Within PET-MAD-S 1.6 (machine-learned potential), Al5C3N in P63/mmc (-1% uniaxial strain along [0001]) is found to have an energy relative to the unstrained structure of 1.142 meV per atom and a σ (uniaxial, tension positive) of -3.230 GPa.